Simulation summary

formula; system; functional; remark; median Ea for permeation (highest transition state on the easiest route through the glass vs. the free gas, n = 5 cells) [eV]; median of ETS − E_min for diffusion over 5 cells (TS: highest point of the easiest path through the glass, min: lowest-energy site) [eV]
SiO2 (amorphous, low density); one HCl molecule; PBE0-D3(BJ) on r2SCAN+rVV10 geometries; "not checked against measurements; the glass is a bond-switching model; in some cells the top is approximate, as no saddle converged"; -0.07; 0.35